According to DFT (r2SCAN), the (001) surface of LaPdSn2 [Cmcm] (6.9 Å film) has a mean nearest-neighbour distance of 2.837 angstrom, an extent of the slab's atomic coordinates along the surface normal of 5.095 angstrom and a smallest interatomic separation of 2.637 angstrom. At the r²SCAN+D3(BJ)-ATM+SOC level, TaW4Mo(10-10) [P-3m1] (11.7 Å film) shows a surface energy σ of 4.04 J m-2. According to DFT-PBEsol, the (10-10) surface of Cu11Al [P-62m] (11.4 Å film) has a work function of 4.52 eV. At the hybrid DFT (HSE06) level, CsNa2TaSe3S [Cm] shows a cell volume per atom of 32.7 Å³ per atom. According to hybrid DFT (HSE06), NaLiCa2In2F12 [P3] has a formation energy from the elements of -3.15 eV per atom. At the rVV10 level, an In_Rh[0] center in Y3Rh2AuIn3 [P31m] (27-atom cell, from the pure elements) (remark: doubtful: it includes the strain energy of another functional's geometry) shows a ΔEf of 1.12 eV. According to DFT-PBEsol, vanadium replacing Mo (site 1 of 4) in NbMo7 [P4/mmm] (1 in 28) has a density of states N(E) averaged over approximately EF ± 0.4 eV of 0.527 states/eV per atom. According to HISS, a (001) surface slab of calcium dioxide (CaO2) (about 14 Å thick) has an ionization energy of 5.59 eV.